DFT results

According to r²SCAN, YScGa2 (Amm2) has a unscreened plasma energy of free electrons of 3.14 eV, a least unscreened plasma energy over polarisations of 2.61 eV, a lowest plasmon of 13.74 eV, a plasmonic quality −ε1/ε2 at 633 nm of 0.01, a sunlight absorbed by an opaque piece of 50 % and a daylight through a 10 nm film of 35 %. According to r²SCAN, rhombohedral La2Cu15Al2 intermetallic (R-3m) has a unscreened plasma energy of free electrons of 3.60 eV, a least unscreened plasma energy over polarisations of 3.35 eV, a lowest plasmon of 12.08 eV, a plasmonic quality −ε1/ε2 at 633 nm of 0.89, a sunlight absorbed by an opaque piece of 28 % and a daylight through a 10 nm film of 32 %. According to r²SCAN, tetragonal TiTaMn2 intermetallic (P4/mmm) has a unscreened plasma energy of free electrons of 5.47 eV, a lowest plasmon of 10.79 eV, a sunlight absorbed by an opaque piece of 44 %, a daylight through a 10 nm film of 14 %, a width of hyperbolic range of 0.00 eV and a mean interband ε2 from 800 to 2500 nm of 17. At the r²SCAN level, Zr5GaSb2 (I4/mcm) shows a unscreened plasma energy of free electrons of 2.82 eV, a least unscreened plasma energy over polarisations of 1.97 eV, a lowest plasmon of 17.23 eV, a sunlight absorbed by an opaque piece of 47 %, a daylight through a 10 nm film of 33 % and a width of hyperbolic range of 0.00 eV.